{"compound": "NiCuZn2", "space_group": "Cmmm", "method": "r2SCAN", "Ni 3d partial density of states at the Fermi level per eV per Ni atom": 0.76, "Cu 3d partial density of states at the Fermi level per eV per Cu atom": 0.087, "Zn 3d partial density of states at the Fermi level per eV per Zn atom": 0.009}
{"compound": "CaMnGe2O6", "space_group": "C2/c", "method": "r2SCAN+U", "effective mass of holes in the a direction [mₑ]": 2.4, "hole mass along the b-axis [mₑ]": 2.6}
{"compound": "Fe6IrSi", "space_group": "P4/mmm", "method": "r2SCAN", "reflectivity at 450 nm [%]": 54, "reflectivity at 550 nm [%]": 58, "reflectivity at 633 nm [%]": 62, "reflectivity at 650 nm [%]": 62}
{"compound": "CuCrTaS4", "space_group": "Imma", "method": "r2SCAN", "remark": "metallic, and in good metals electrons carry most of the heat", "bulk modulus divided by modulus of rigidity": 2.38, "longitudinal sound velocity v_L [km s⁻¹]": 5.30, "transverse wave speed c_T [km s⁻¹]": 2.75, "mean sound speed [km s⁻¹]": 3.08, "Debye temperature [K]": 352, "κ_min [W m⁻¹ K⁻¹]": 0.88}
{"compound": "Tb3WO6(BO3)", "space_group": "P63", "method": "r2SCAN", "remark": "4f levels left out", "dE_g/dP [meV/GPa]": 5.7, "calculated hydrostatic deformation potential of the gap (dE_g/dlnV) [eV]": -0.80, "calculated direct-gap volume deformation potential a_V [eV]": -0.66, "bulk modulus B [GPa]": 140}
{"compound": "Ba2NiPt3Sb4", "space_group": "P-4m2", "method": "r2SCAN", "spectral width of the hyperbolic regime [eV]": 0.00, "average interband dielectric loss factor ε″ over the 800–2500 nm band": 25}
{"compound": "C3H8CuN2O4", "space_group": "P2_1/c", "method": "r2SCAN+rVV10", "density of states effective mass for electrons [mₑ]": 18, "conduction band effective density of states N_c at 300 K [cm^-3]": 1.9e+21, "energy distance to the next-lowest conduction band with the same spin orientation [eV]": 0.00, "hole eff. mass [mₑ]": 20, "hole effective mass parallel to the layers [mₑ]": 29, "hole DOS mass m_dh [mₑ]": 13}
{"compound": "Li3Y2PuS6", "space_group": "C2/m", "method": "r2SCAN", "effective valence band density of states (300 K) [cm^-3]": 9.9e+20, "separation of the two highest valence bands in the VBM spin channel [eV]": 0.08, "splitting between the highest spin-up and highest spin-down valence states [eV]": 1.35}
{"compound": "Fe2Co4AlSi", "space_group": "R-3m", "method": "r2SCAN", "incompressibility [GPa]": 219}
{"compound": "BaMgAg2Au4", "space_group": "R-3m", "method": "r2SCAN", "remark": "elastically unstable", "mass density [g/cc]": 10.9}
{"compound": "Ni3Cr2Ti(PO4)6", "space_group": "R3", "method": "r2SCAN+U", "average net Bader charge per Ni atom [e]": 1.52, "average net Bader charge per Cr atom [e]": 2.01, "average net Bader charge per Ti atom [e]": 2.46, "average net Bader charge per P atom [e]": 3.90, "average net Bader charge per O atom [e]": -1.43}
{"compound": "C10H10N4O3", "space_group": "C2", "method": "r2SCAN+rVV10 shifted to the HSE06 gap", "direct optical absorption onset E_onset at 1 μm⁻¹ [eV]": 3.55, "calculated E_onset − E_g [eV]": 0.12, "direct optical absorption onset E_onset at 10 μm⁻¹ [eV]": 3.63, "absorption coefficient at 589 nm from direct transitions [per μm]": 0.00, "ideal solar conversion efficiency of a 0.5 micron thick PV cell without phonon-assisted absorption [%]": 1.0}
{"compound": "Cu(O2)(SeO3)", "space_group": "P2_12_12_1", "method": "r2SCAN", "11 component of the elastic stiffness tensor in Voigt notation [GPa]": 15.6, "12 component of the elastic stiffness tensor in Voigt notation [GPa]": 15.3, "13 component of the elastic stiffness tensor in Voigt notation [GPa]": 11.2, "22 component of the elastic stiffness tensor in Voigt notation [GPa]": 23.7, "23 component of the elastic stiffness tensor in Voigt notation [GPa]": 12.0, "33 component of the elastic stiffness tensor in Voigt notation [GPa]": 36.9}
{"compound": "Ba2NiAu", "space_group": "Amm2", "method": "r2SCAN", "electronic DOS at the Fermi energy [per eV per atom]": 0.68}
{"compound": "LiEu(SO4)2", "space_group": "P-4n2", "method": "HSE06", "calculated minimum direct band gap [eV]": 2.81}
{"compound": "NbTe3O9", "space_group": "Cc", "method": "r2SCAN", "m_e* (15° from c*) [mₑ]": 1.1, "m_e* along b [mₑ]": 2.4, "electron effective mass at 15° from the a axis [mₑ]": 2.8}